First-principles data

We ran DFT-HSE06 on the (100) surface of YPt3As (I4mm) (6.0 Å film) (remark: doubtful: it includes the strain energy of another functional's geometry) and found that its surface energy is 1.48 J/m2.
We ran DFT-HSE06 on the (110) facet of La$_{2}$Mg$_{3}$Sr (P4/mmm) (slab thickness = 5.6 Å) (remark: doubtful: it includes the strain energy of another functional's geometry) and found that its surface energy is 0.70 J/m2.
When the (100) facet of AuCuCs$_{2}$Br$_{6}$ (I4/mmm) (slab thickness = 7.5 Å) is calculated with DFT-HSE06, the surface energy is 0.08 J/m2.
We ran DFT-PBEsol on the (010) facet of InSc$_{2}$Y$_{3}$N$_{6}$ (Cmmm) (slab thickness = 21.3 Å) and found that its surface energy is 1.12 J/m2.
We ran MACE-MPA-0 (machine-learned potential) on the (010) facet of AlPt$_{4}$Sc$_{2}$Ge (Amm2) (slab thickness = 3.5 Å) and found that its surface energy is 1.38 J/m2.
We ran DFT-HSE06 on the (110) facet of MnMoNbTa (F$\bar{4}$3m) (slab thickness = 11.0 Å) (remark: doubtful: it includes the strain energy of another functional's geometry) and found that its surface energy is 1.69 J/m2.
We ran r2SCAN+rVV10 on the (110) facet of InAg$_{2}$Y (Fm$\bar{3}$m) (slab thickness = 9.7 Å) and found that its surface energy is 1.35 J/m2.
We ran HISS on the (001) facet of AuSrP (P2$_{1}$3) (slab thickness = 9.8 Å) (remark: doubtful: it includes the strain energy of another functional's geometry) and found that its surface energy is 0.80 J/m2.